Calculations on a rock-salt TmN (100)/cubic Rb₂TeCl₆ (100) heterostructure with r2SCAN+rVV10 with HSE06 band edges (remark: 4f levels left out) yield a valence band offset E_v(film) − E_v(substrate) of 2.10 eV and a conduction band offset E_c(film) − E_c(substrate) of -0.04 eV.
Calculations on a cubic InP (110)/α-CdP₂ (100) heterostructure with r2SCAN+rVV10 with HSE06 band edges yield a valence band offset E_v(film) − E_v(substrate) of -0.05 eV and a conduction band offset E_c(film) − E_c(substrate) of -0.78 eV.
Calculations on a cubic Cu₃NbS₄ (110)/tetragonal Si₃Ge (112) [diamond structure (110)] heterostructure with r2SCAN+rVV10 with HSE06 band edges yield a valence band offset E_v(film) − E_v(substrate) of -1.37 eV and a conduction band offset E_c(film) − E_c(substrate) of 0.39 eV.
With r2SCAN+rVV10 with HSE06 band edges, we obtain for P-4m2 Si3Ge(112) [diamond structure (110)] on Pnnm InS(100) a valence band offset E_v(film) − E_v(substrate) of 1.67 eV and a conduction band offset E_c(film) − E_c(substrate) of 0.60 eV.
Calculations on a cubic BeS (110)/cubic CdSe (110) heterostructure with r2SCAN+rVV10 with HSE06 band edges yield a valence band offset E_v(film) − E_v(substrate) of -0.84 eV and a conduction band offset E_c(film) − E_c(substrate) of 1.84 eV.
With r2SCAN+rVV10 with HSE06 band edges, we obtain for an orthorhombic CoAsS (010)/hexagonal InN (101̄0) heterostructure a valence band offset E_v(film) − E_v(substrate) of 0.50 eV and a conduction band offset E_c(film) − E_c(substrate) of 1.60 eV.
Calculations on an orthorhombic antiperovskite Sr₃SiO (001)/cubic SrTiO₃ (110) heterostructure with r2SCAN+rVV10 with HSE06 band edges yield a valence band offset E_v(film) − E_v(substrate) of 3.51 eV and a conduction band offset E_c(film) − E_c(substrate) of 0.86 eV.
Calculations on a cubic BeS (100)/cubic BAs (100) heterostructure, fit 3 with r2SCAN+rVV10 (remark: this method missed its lab check) yield a valence band offset E_v(film) − E_v(substrate) of -1.60 eV and a conduction band offset E_c(film) − E_c(substrate) of 0.66 eV.
With r2SCAN+rVV10, we obtain for a tetragonal CuGaTe₂ (103)/chalcopyrite CuAlTe₂ (103) heterostructure, fit 2 (remark: not checked against measurements) a valence band offset E_v(film) − E_v(substrate) of 0.21 eV and a conduction band offset E_c(film) − E_c(substrate) of -0.74 eV.
With r2SCAN+rVV10 with HSE06 band edges, we obtain for a hexagonal BaAgSb (101̄0)/X₁-La₂SiO₅ (010) heterostructure a valence band offset E_v(film) − E_v(substrate) of 3.82 eV and a conduction band offset E_c(film) − E_c(substrate) of -2.07 eV.
With r2SCAN+rVV10 with dielectric-dependent hybrid r2SCAN band edges, we obtain for a tetragonal InGaSb₂ (112) [zincblende (110)]/chalcopyrite AgAlTe₂ (110) heterostructure, fit 2 (remark: not checked against measurements) a valence band offset E_v(film) − E_v(substrate) of 1.04 eV and a conduction band offset E_c(film) − E_c(substrate) of -1.19 eV.
Calculations on Cmcm SnSe(010) on I-4 BAsO4(100) with r2SCAN+rVV10 with HSE06 band edges yield a valence band offset E_v(film) − E_v(substrate) of 6.37 eV and a conduction band offset E_c(film) − E_c(substrate) of 0.11 eV.